DFT results

[r2SCAN+U] Mg2CoWO6 (P21/c): size of the spin moment per cobalt atom with spin-orbit interaction included = 2.56 μ_B
[r2SCAN+rVV10] Tl3Ba2US6 (C2/m, monoclinic): size of the spin moment per uranium atom with spin-orbit interaction included = 1.10 μ_B